Relaxed structures from a DFT study of these cases:
- a Ga dangling bond (backed by two As and one O) with added SH near the interface of Al2O3 on cation-terminated In0.5Ga0.5As(001)
- a Ga dangling bond (backed by two As and one O) near the interface of Al2O3 on cation-terminated In0.5Ga0.5As(001)

They can include metastable forms and reference structures, such as a clean host or a free molecule. Learned potentials proposed many of the starting structures, and made any amorphous part.

A periodic cell (Al58As48Ga28H2In28O98S, charge -2), relaxed in r2SCAN:
263
Lattice="11.849 0 0 0 11.7451 0 0.4268 0.5867 31.418" pbc="T T T"
In 0.434 0.117 0.032
Ga 9.177 3.09 0.07
O 7.871 10.653 0.125
In 11.347 6.651 0.347
In 6.039 0.185 0.36
Ga 2.525 3.52 0.691
Ga 2.912 9.191 0.897
Ga 8.892 9.3 0.918
As 7.618 1.863 1.635
As 4.168 5.101 1.621
As 10.175 4.747 1.703
As 7.376 7.587 1.776
As 1.501 1.672 1.94
As 1.439 7.579 1.899
As 10.489 10.848 1.883
As 4.418 10.693 2.017
In 5.856 3.481 2.87
Ga 8.935 0.425 3.214
In 11.772 3.298 3.225
Ga 8.764 6.211 3.224
Ga 2.86 6.144 3.348
Ga 2.987 0.409 3.406
In 5.976 9.069 3.358
In 11.855 9.237 3.353
As 4.441 1.952 4.652
As 7.443 4.7 4.67
As 10.224 7.667 4.704
As 7.573 10.656 4.719
As 10.204 1.875 4.77
As 1.523 4.69 4.804
As 4.244 7.688 4.773
As 1.655 10.626 4.836
In 5.954 0.397 6.128
In 5.905 6.21 6.148
In 11.842 0.384 6.178
Ga 3.001 3.272 6.172
Ga 8.823 3.304 6.189
In 11.812 6.234 6.204
Ga 8.895 9.159 6.161
Ga 2.985 9.155 6.274
As 7.524 7.681 7.638
As 1.634 1.815 7.662
As 7.525 1.81 7.696
As 4.341 4.742 7.667
As 10.22 4.75 7.67
As 1.597 7.673 7.696
As 10.268 10.616 7.651
As 4.378 10.661 7.663
Ga 2.991 0.345 9.114
Ga 8.918 0.333 9.11
In 5.943 3.296 9.137
In 11.863 3.285 9.098
Ga 2.983 6.201 9.107
Ga 8.886 6.225 9.109
In 5.95 9.16 9.109
In 11.848 9.155 9.128
As 4.355 1.809 10.6
As 10.299 1.788 10.595
As 1.611 4.761 10.584
As 7.559 4.763 10.611
As 4.372 7.645 10.582
As 10.279 7.651 10.604
As 1.615 10.618 10.584
As 7.571 10.597 10.595
In 6.009 0.369 12.034
Ga 2.982 3.292 12.01
Ga 8.952 3.293 12.026
Ga 2.965 9.101 11.978
Ga 8.916 9.106 12.047
In 11.888 0.323 12.086
In 5.99 6.226 12.095
In 11.891 6.209 12.094
As 4.365 10.559 13.367
As 1.623 1.874 13.503
As 7.604 1.865 13.508
As 4.372 4.715 13.503
As 10.279 10.543 13.521
As 10.331 4.696 13.57
As 7.622 7.645 13.604
As 1.635 7.698 13.566
Ga 3.049 0.325 14.749
Ga 8.971 0.355 14.907
Ga 3.023 6.176 14.943
In 5.963 9.203 14.903
In 5.941 3.251 15.005
In 11.916 3.275 15.117
Ga 8.992 6.118 15.077
In 11.782 9.045 15.072
As 1.597 10.743 16.216
As 4.5 1.502 16.323
As 7.46 10.804 16.323
As 4.488 7.612 16.381
As 10.371 1.63 16.51
As 7.624 4.583 16.534
As 1.764 4.753 16.504
As 10.375 7.475 16.693
Ga 2.897 9.098 17.405
Ga 8.767 9.152 17.503
Ga 3.083 2.943 17.613
In 6.407 6.495 17.788
In 0.427 0.516 18.029
Ga 8.888 2.875 18.003
O 1.544 8.03 18.159
In 6.108 0.43 18.277
In 0.493 6.223 18.32
O 7.387 8.202 18.392
O 1.648 2.143 18.573
O 7.905 1.511 18.91
O 4.368 3.346 18.922
H 9.642 3.779 19.015
O 2.84 10.049 19.096
O 8.787 10.186 19.136
O 3.42 6.035 19.504
O 4.36 0.711 19.577
Al 1.396 9.009 19.6
O 5.757 10.261 19.693
O 0.78 4.636 19.76
Al 4.628 4.847 19.773
O 6.112 5.849 19.778
Al 7.256 9.324 19.775
O 11.54 9.338 19.844
O 11.727 11.761 19.966
Al 1.199 2.966 20.064
Al 10.247 10.651 20.137
Al 4.08 10.801 20.149
O 11.838 6.96 20.47
Al 4.423 2.254 20.555
Al 8.088 1.463 20.728
O 11.516 2.503 20.798
O 6.335 2.185 20.863
Al 3.159 6.823 20.992
O 2.317 8.326 20.95
O 9.648 0.485 21.112
O 2.654 2.937 21.074
Al 0.524 5.515 21.248
O 7.257 8.211 21.191
O 4.823 4.014 21.347
Al 11.063 8.343 21.344
Al 6.258 6.715 21.355
O 9.644 9.546 21.422
O 8.633 3.086 21.478
Al 11.488 0.857 21.658
O 3.257 10.609 21.809
Al 10.359 3.282 21.938
Al 6.768 3.669 21.881
O 7.41 11.89 21.864
O 2.188 5.664 21.982
O 4.614 6.941 21.977
O 4.367 1.191 22.135
O 11.034 4.901 22.23
O 6.995 5.418 22.319
O 1.326 0.913 22.377
Al 3.124 4.075 22.429
O 9.966 7.38 22.468
Al 8.555 8.533 22.493
O 0.396 9.039 22.526
Al 2.213 9.243 22.485
Al 6.053 1.063 22.556
Al 9.041 11.45 22.79
Al 2.95 12.104 22.815
O 10.925 11.412 23.034
O 11.085 2.268 23.211
O 6.59 2.663 23.318
Al 10.361 6.022 23.499
O 1.667 3.731 23.597
O 2.933 8.084 23.641
O 4.222 4.753 23.658
O 8.596 9.929 23.671
Al 1.14 2.031 23.802
Al 3.851 6.546 23.805
O 7.668 7.633 23.806
Al 11.861 10.197 23.839
O 8.894 1.139 23.908
Al 7.378 5.929 24.004
O 1.844 10.308 24.082
O 9.033 5.104 24.171
O 2.874 1.284 24.345
O 6.236 12.151 24.29
O 11.836 6.322 24.45
Al 7.381 1.731 24.567
O 5.318 6.759 24.747
Al 1.264 5.068 24.756
Al 10.389 1.61 24.868
Al 8.222 8.875 25.094
Al 2.46 8.961 25.119
O 12.168 1.378 25.21
Al 5.101 4.688 25.221
O 6.877 4.748 25.204
O 11.072 9.495 25.239
O 2.713 5.902 25.265
O 6.397 9.463 25.341
O 9.542 7.479 25.521
O 10.329 3.297 25.731
Al 8.626 4.076 25.651
Al 11.475 7.722 25.726
Al 6.111 11.151 25.747
Al 3.774 1.441 25.894
O 4.681 3.032 25.876
Al 5.438 8.104 25.918
O 7.895 2.467 26.027
O 1.306 8.271 26.222
O 3.78 8.712 26.229
O 9.811 12.156 26.203
O 1.122 4.243 26.317
O 4.598 11.693 26.416
O 8.636 9.619 26.684
Al 10.328 10.441 26.713
Al 0.821 0.987 26.835
O 4.627 5.323 26.92
O 2.467 1.453 27.118
Al 11.488 3.61 27.083
Al 2.705 5.051 27.068
O 11.207 6.536 27.081
Al 9.441 6.606 27.058
O 6.634 7.422 27.068
O 12.154 11.113 27.054
O 7.002 11.949 27.081
O 8.832 4.974 27.176
Al 8.517 1.149 27.294
Al 2.652 8.044 27.626
Al 4.975 3.584 27.661
O 11.611 2.006 27.827
O 1.961 6.398 28.002
Al 7.64 8.781 28.042
O 5.001 1.942 28.213
O 3.244 3.752 28.225
Al 5.697 6.275 28.159
O 10.85 9.402 28.22
Al 5.482 11.941 28.274
O 8.966 2.526 28.417
O 6.405 4.5 28.429
O 4.211 7.507 28.415
O 6.032 9.674 28.411
Al 12.148 6.166 28.508
O 8.903 7.426 28.45
Al 8.184 4.094 28.623
Al 0.394 10.369 28.628
O 11.829 4.435 28.683
O 1.993 9.473 28.703
O 9.283 11.929 28.743
Al 3.205 1.89 28.781
O 3.792 11.812 29.09
Al 10.554 1.383 29.165
Al 9.988 8.446 29.485
Al 5.227 8.501 29.467
O 8.421 9.461 29.516
O 6.262 7.076 29.717
O 11.463 7.176 29.719
O 11.754 11.726 29.695
O 6.577 12.002 29.743
Al 3.065 10.431 29.772
Al 8.12 11.13 29.803
O 1.769 2.055 29.874
Al 0.711 3.464 30.024
O 8.745 4.627 30.18
H 5.437 3.573 30.518
O 10.975 2.578 30.561
O 4.193 9.329 30.616
S 4.562 2.691 31.037
O 1.491 4.612 31.084
O 10.379 8.808 31.217
O 2.173 10.811 31.236
In 7.121 5.961 31.402

A periodic cell (Al58As48Ga28H2In28O98S, charge -1, net moment 1 μB), relaxed in r2SCAN:
263
Lattice="11.849 0 0 0 11.7451 0 0.4268 0.5867 31.418" pbc="T T T"
In 0.446 0.124 0.028
In 6.668 5.556 -0.003
Ga 9.147 3.1 0.092
O 7.868 10.648 0.127
In 11.376 6.649 0.323
In 6.038 0.182 0.363
Ga 2.552 3.484 0.652
Ga 2.916 9.196 0.882
Ga 8.932 9.318 0.882
As 7.626 1.838 1.65
As 4.272 4.994 1.605
As 10.21 4.74 1.688
As 7.464 7.563 1.788
As 1.528 1.662 1.934
As 1.485 7.549 1.872
As 10.52 10.836 1.888
As 4.428 10.679 2.01
In 5.871 3.38 2.98
Ga 8.969 0.412 3.222
In 11.797 3.278 3.221
Ga 8.823 6.154 3.245
Ga 2.963 6.155 3.305
In 5.972 9.04 3.334
In 11.883 9.194 3.344
Ga 2.994 0.378 3.409
As 4.443 1.885 4.69
As 1.596 4.682 4.738
As 7.473 4.674 4.686
As 10.258 7.632 4.701
As 7.603 10.612 4.68
As 10.234 1.86 4.772
As 4.288 7.664 4.78
As 1.666 10.595 4.829
In 5.994 0.337 6.137
In 11.865 0.359 6.185
Ga 3.016 3.259 6.175
Ga 8.856 3.28 6.204
In 5.941 6.185 6.17
In 11.87 6.196 6.18
Ga 8.924 9.13 6.155
Ga 3.002 9.135 6.272
As 7.552 7.669 7.637
As 10.284 10.592 7.642
As 1.651 1.799 7.656
As 7.549 1.782 7.686
As 4.361 4.72 7.663
As 10.264 4.73 7.656
As 1.621 7.649 7.686
As 4.398 10.628 7.663
Ga 3.013 0.328 9.111
Ga 8.937 0.308 9.113
In 5.961 3.266 9.135
In 11.883 3.26 9.109
Ga 3.003 6.181 9.111
Ga 8.923 6.208 9.1
In 5.969 9.134 9.121
In 11.867 9.131 9.123
As 4.371 1.788 10.596
As 10.313 1.765 10.593
As 1.628 4.744 10.581
As 7.582 4.745 10.587
As 4.387 7.622 10.582
As 10.3 7.632 10.6
As 1.631 10.602 10.57
As 7.586 10.58 10.593
In 6.023 0.35 12.039
Ga 2.997 3.275 12.01
Ga 8.964 3.276 12.021
Ga 2.978 9.085 11.976
Ga 8.932 9.087 12.045
In 11.905 0.302 12.087
In 6.011 6.2 12.091
In 11.908 6.19 12.098
As 4.375 10.543 13.365
As 1.634 1.86 13.498
As 7.614 1.854 13.504
As 4.387 4.698 13.499
As 10.292 10.526 13.515
As 10.34 4.679 13.564
As 7.633 7.629 13.596
As 1.647 7.687 13.562
Ga 3.058 0.311 14.748
Ga 8.979 0.34 14.901
Ga 3.035 6.164 14.939
In 5.971 9.185 14.903
In 5.951 3.237 15.01
In 11.921 3.259 15.117
Ga 9.002 6.104 15.074
In 11.792 9.032 15.074
As 1.604 10.733 16.212
As 4.501 1.493 16.325
As 7.462 10.796 16.316
As 4.494 7.598 16.381
As 10.373 1.615 16.505
As 7.634 4.573 16.531
As 1.768 4.744 16.496
As 10.379 7.465 16.69
Ga 2.903 9.088 17.405
Ga 8.768 9.145 17.5
Ga 3.082 2.936 17.613
In 6.416 6.484 17.789
In 0.432 0.507 18.026
Ga 8.889 2.86 18.001
O 1.542 8.028 18.154
In 6.105 0.421 18.279
In 0.5 6.217 18.314
O 7.388 8.197 18.389
O 1.643 2.141 18.571
O 7.894 1.508 18.911
O 4.362 3.347 18.922
H 9.649 3.759 19.013
O 2.838 10.046 19.092
O 8.781 10.186 19.129
O 3.408 6.037 19.5
O 4.357 0.714 19.58
Al 1.389 9.009 19.594
O 5.755 10.266 19.684
O 0.771 4.635 19.756
Al 4.618 4.851 19.77
O 6.103 5.85 19.778
Al 7.252 9.322 19.768
O 11.534 9.341 19.837
O 11.716 11.765 19.962
Al 1.191 2.966 20.061
Al 10.238 10.652 20.132
Al 4.075 10.803 20.146
O 11.829 6.963 20.465
Al 4.416 2.259 20.556
Al 8.076 1.47 20.729
O 11.51 2.505 20.802
O 6.326 2.194 20.87
O 2.306 8.331 20.948
Al 3.148 6.827 20.987
O 9.636 0.491 21.112
O 2.645 2.939 21.073
Al 0.514 5.518 21.243
O 7.247 8.216 21.19
O 4.811 4.022 21.347
Al 11.054 8.345 21.337
Al 6.248 6.721 21.352
O 9.637 9.547 21.416
O 8.622 3.093 21.48
Al 11.478 0.857 21.649
O 3.246 10.617 21.806
Al 10.349 3.285 21.936
Al 6.76 3.68 21.882
O 7.401 11.905 21.876
O 2.177 5.669 21.98
O 4.603 6.947 21.975
O 4.358 1.202 22.141
O 11.023 4.905 22.227
O 6.986 5.429 22.325
O 1.311 0.919 22.378
Al 3.115 4.081 22.424
O 9.954 7.385 22.468
Al 8.546 8.542 22.49
O 0.385 9.046 22.523
Al 2.202 9.251 22.48
Al 6.043 1.079 22.563
Al 9.03 11.468 22.794
Al 2.938 12.113 22.81
O 10.913 11.426 23.035
O 11.071 2.287 23.221
O 6.579 2.681 23.326
Al 10.35 6.023 23.49
O 1.657 3.739 23.598
O 2.923 8.093 23.639
O 4.21 4.762 23.656
O 8.589 9.942 23.669
Al 1.121 2.042 23.798
Al 3.843 6.556 23.793
O 7.657 7.649 23.81
Al 11.85 10.206 23.831
O 8.883 1.154 23.922
Al 7.367 5.944 24.008
O 1.83 10.315 24.081
O 9.023 5.125 24.192
O 2.857 1.286 24.346
O 6.225 12.172 24.304
O 11.818 6.333 24.449
Al 7.371 1.752 24.576
Al 1.249 5.08 24.747
O 5.307 6.771 24.744
Al 10.375 1.634 24.874
Al 8.216 8.894 25.09
Al 2.446 8.968 25.114
O 12.153 1.408 25.219
Al 5.087 4.697 25.213
O 6.863 4.767 25.217
O 11.06 9.511 25.238
O 2.697 5.912 25.262
O 6.391 9.481 25.352
O 9.522 7.505 25.536
Al 8.605 4.099 25.674
Al 11.456 7.735 25.719
O 10.305 3.319 25.752
Al 6.107 11.171 25.757
Al 3.758 1.449 25.887
O 4.661 3.045 25.877
Al 5.428 8.117 25.909
O 7.876 2.487 26.044
O 1.29 8.282 26.222
O 3.768 8.721 26.23
O 9.799 12.185 26.222
O 1.104 4.262 26.318
O 4.594 11.713 26.432
O 8.627 9.643 26.685
Al 10.321 10.463 26.703
Al 0.804 1.01 26.838
O 4.605 5.337 26.913
O 2.454 1.466 27.12
Al 11.475 3.628 27.086
Al 2.687 5.065 27.053
O 11.188 6.543 27.074
Al 9.422 6.62 27.062
O 6.611 7.438 27.083
O 12.142 11.135 27.057
O 6.994 11.968 27.099
O 8.799 4.993 27.213
Al 8.502 1.185 27.311
Al 2.638 8.058 27.616
Al 4.946 3.602 27.654
O 11.596 2.028 27.842
O 1.953 6.412 27.998
Al 7.639 8.807 28.031
Al 5.66 6.288 28.15
O 4.989 1.968 28.223
O 3.219 3.769 28.226
O 10.842 9.419 28.216
Al 5.469 11.97 28.272
O 6.356 4.529 28.449
O 4.198 7.518 28.421
O 6.036 9.688 28.415
O 8.925 2.57 28.465
Al 12.141 6.18 28.489
O 8.889 7.437 28.461
Al 12.233 10.388 28.626
Al 8.125 4.129 28.661
O 11.812 4.455 28.691
O 1.981 9.488 28.702
Al 3.187 1.904 28.774
O 9.268 11.966 28.761
O 3.778 11.832 29.093
Al 10.545 1.405 29.18
Al 5.214 8.527 29.452
Al 9.99 8.46 29.473
O 8.422 9.474 29.518
O 6.231 7.085 29.737
O 11.451 7.175 29.708
O 11.743 11.743 29.705
Al 3.054 10.446 29.764
Al 8.108 11.143 29.8
O 6.562 12.009 29.752
O 1.756 2.074 29.882
Al 0.703 3.487 30.026
O 8.544 4.656 30.297
H 5.435 3.546 30.457
O 10.947 2.622 30.566
O 4.19 9.347 30.606
S 4.579 2.672 31.02
O 1.508 4.62 31.089
O 10.408 8.818 31.201
O 2.169 10.813 31.237

A periodic cell (Al58As48Ga28H2In28O98S), relaxed in r2SCAN:
263
Lattice="11.849 0 0 0 11.7451 0 0.4268 0.5867 31.418" pbc="T T T"
In 0.467 0.128 0.03
In 6.598 5.672 0.014
Ga 9.113 3.117 0.113
O 7.859 10.632 0.134
In 11.408 6.65 0.293
In 6.034 0.172 0.37
Ga 2.586 3.441 0.601
Ga 8.962 9.323 0.841
Ga 2.928 9.199 0.866
As 4.393 4.873 1.586
As 7.651 1.796 1.655
As 10.255 4.73 1.666
As 1.54 7.512 1.838
As 7.546 7.495 1.773
As 1.57 1.649 1.931
As 10.556 10.806 1.885
As 4.447 10.653 2.009
In 5.935 3.281 3.061
Ga 9.019 0.385 3.224
In 11.831 3.255 3.212
Ga 8.892 6.088 3.263
Ga 3.076 6.165 3.255
In 5.992 8.993 3.297
In 0.077 9.146 3.332
Ga 3.019 0.344 3.415
As 7.646 10.557 4.634
As 4.466 1.825 4.715
As 7.518 4.643 4.702
As 1.684 4.665 4.662
As 10.301 7.593 4.69
As 10.276 1.837 4.766
As 4.346 7.635 4.778
As 1.688 10.561 4.819
In 6.041 0.27 6.134
In 0.093 6.154 6.146
Ga 8.962 9.094 6.146
In 11.897 0.329 6.189
Ga 3.049 3.238 6.168
Ga 8.903 3.247 6.216
In 5.986 6.152 6.189
Ga 3.03 9.111 6.266
As 1.681 1.78 7.642
As 10.322 4.704 7.633
As 7.591 7.649 7.631
As 10.312 10.562 7.629
As 7.583 1.742 7.669
As 4.391 4.691 7.657
As 1.656 7.62 7.669
As 4.431 10.589 7.656
Ga 3.045 0.304 9.102
Ga 8.966 0.277 9.113
In 5.991 3.227 9.127
In 11.915 3.231 9.115
Ga 3.034 6.155 9.11
Ga 8.972 6.182 9.086
In 5.999 9.101 9.129
In 11.896 9.1 9.114
As 10.338 1.737 10.584
As 4.397 1.762 10.587
As 1.654 4.723 10.575
As 7.614 4.721 10.559
As 4.412 7.593 10.578
As 10.329 7.607 10.592
As 1.656 10.58 10.552
As 7.61 10.558 10.588
In 6.045 0.326 12.041
Ga 3.022 3.253 12.006
Ga 8.986 3.254 12.013
Ga 3 9.065 11.97
Ga 8.956 9.063 12.041
In 11.931 0.276 12.082
In 6.041 6.168 12.083
In 11.933 6.167 12.1
As 4.392 10.524 13.359
As 1.652 1.842 13.489
As 7.63 1.839 13.495
As 4.41 4.677 13.491
As 10.312 10.505 13.505
As 10.356 4.659 13.554
As 7.65 7.609 13.585
As 1.665 7.672 13.554
Ga 3.074 0.294 14.744
Ga 8.994 0.319 14.891
Ga 3.054 6.147 14.933
In 5.986 9.164 14.9
In 5.968 3.218 15.012
In 11.933 3.239 15.113
Ga 9.018 6.087 15.069
In 11.807 9.015 15.073
As 1.616 10.722 16.205
As 4.505 1.483 16.325
As 7.468 10.788 16.304
As 4.503 7.583 16.378
As 10.379 1.598 16.497
As 7.648 4.562 16.527
As 1.776 4.734 16.485
As 10.385 7.455 16.684
Ga 2.911 9.078 17.403
Ga 8.771 9.138 17.494
Ga 3.081 2.929 17.612
In 6.428 6.471 17.787
In 0.439 0.498 18.019
Ga 8.894 2.844 17.998
O 1.541 8.025 18.147
In 6.102 0.414 18.278
In 0.507 6.211 18.305
O 7.39 8.19 18.383
O 1.637 2.139 18.57
O 7.883 1.507 18.912
O 4.357 3.349 18.921
H 9.661 3.735 19.009
O 2.836 10.044 19.084
O 8.774 10.187 19.119
O 3.396 6.04 19.495
O 4.354 0.718 19.583
Al 1.381 9.009 19.584
O 5.752 10.27 19.673
O 0.759 4.636 19.752
Al 4.607 4.855 19.766
O 6.095 5.851 19.777
Al 7.247 9.32 19.758
O 11.527 9.346 19.827
O 11.704 11.77 19.954
Al 1.182 2.967 20.058
Al 10.227 10.655 20.123
Al 4.068 10.805 20.141
O 11.822 6.968 20.459
Al 4.409 2.264 20.556
Al 8.063 1.48 20.731
O 11.502 2.51 20.809
O 6.317 2.206 20.876
O 2.297 8.337 20.943
Al 3.136 6.832 20.98
O 9.624 0.498 21.109
O 2.635 2.944 21.071
Al 0.502 5.523 21.237
O 7.236 8.223 21.186
O 4.799 4.032 21.347
Al 6.237 6.728 21.348
Al 11.044 8.349 21.329
O 9.629 9.549 21.407
O 8.612 3.103 21.482
Al 11.468 0.856 21.634
O 3.233 10.63 21.8
Al 10.338 3.291 21.936
Al 6.752 3.694 21.882
O 7.392 11.925 21.89
O 2.165 5.676 21.977
O 4.59 6.955 21.97
O 4.347 1.216 22.149
O 11.009 4.913 22.223
O 6.977 5.442 22.33
O 1.294 0.93 22.379
Al 3.105 4.089 22.418
O 9.942 7.394 22.467
Al 8.536 8.554 22.484
O 0.373 9.056 22.516
Al 2.19 9.261 22.47
Al 6.033 1.099 22.573
Al 9.019 11.491 22.798
Al 2.923 12.125 22.806
O 10.901 11.443 23.032
O 11.054 2.316 23.24
O 6.569 2.703 23.334
Al 10.336 6.028 23.482
O 1.647 3.75 23.597
O 2.912 8.106 23.633
O 4.196 4.775 23.653
O 8.583 9.959 23.663
Al 1.096 2.057 23.794
Al 3.833 6.569 23.779
O 7.646 7.669 23.813
Al 11.838 10.218 23.819
O 8.873 1.17 23.939
Al 7.354 5.964 24.012
O 1.817 10.326 24.075
O 9.01 5.15 24.217
O 6.214 0.453 24.32
O 2.837 1.291 24.348
O 11.8 6.349 24.447
Al 7.362 1.778 24.585
Al 1.233 5.095 24.737
O 5.294 6.788 24.738
Al 10.356 1.667 24.889
Al 8.209 8.918 25.084
Al 2.432 8.98 25.104
O 12.134 1.446 25.232
Al 5.071 4.709 25.205
O 6.846 4.791 25.23
O 11.048 9.535 25.234
O 2.679 5.927 25.257
O 6.385 9.506 25.359
O 9.503 7.536 25.548
Al 8.578 4.128 25.703
Al 11.437 7.752 25.71
O 10.276 3.348 25.785
Al 6.106 11.196 25.771
Al 3.742 1.459 25.879
O 4.639 3.06 25.879
Al 5.419 8.138 25.893
O 7.855 2.512 26.061
O 1.275 8.299 26.219
O 3.755 8.736 26.225
O 1.086 4.283 26.317
O 9.784 12.226 26.253
O 4.591 11.737 26.448
O 8.618 9.674 26.683
Al 10.312 10.493 26.69
Al 0.787 1.037 26.841
O 4.58 5.353 26.903
Al 2.668 5.082 27.035
O 2.44 1.482 27.121
Al 11.464 3.65 27.093
Al 9.402 6.639 27.062
O 11.167 6.552 27.065
O 6.587 7.46 27.091
O 12.129 11.162 27.058
O 6.988 11.994 27.123
Al 8.481 1.241 27.341
O 8.752 5.026 27.254
Al 4.914 3.624 27.648
Al 2.623 8.076 27.602
O 11.579 2.053 27.863
O 1.946 6.43 27.991
Al 7.637 8.837 28.02
Al 5.619 6.31 28.135
O 4.976 1.996 28.232
O 3.193 3.788 28.227
O 10.835 9.441 28.207
Al 5.457 12.002 28.271
O 4.183 7.537 28.422
O 6.041 9.71 28.416
O 8.846 2.636 28.531
O 6.297 4.569 28.481
Al 12.135 6.197 28.466
O 8.874 7.456 28.468
Al 12.226 10.406 28.618
Al 8.054 4.192 28.715
O 11.803 4.478 28.699
O 1.971 9.504 28.699
Al 3.169 1.92 28.766
O 9.254 12.023 28.794
O 3.764 11.855 29.095
Al 10.559 1.415 29.209
Al 5.203 8.556 29.43
Al 9.992 8.476 29.456
O 8.427 9.497 29.515
O 6.204 7.103 29.748
O 11.444 7.181 29.692
O 11.744 11.757 29.716
Al 3.046 10.462 29.755
Al 8.096 11.162 29.798
O 6.546 12.017 29.764
O 1.744 2.093 29.892
Al 0.697 3.513 30.028
H 5.438 3.507 30.401
O 8.345 4.73 30.434
O 10.92 2.668 30.572
O 4.192 9.368 30.594
S 4.598 2.641 30.998
O 1.534 4.63 31.093
O 10.437 8.827 31.18
O 2.17 10.812 31.239
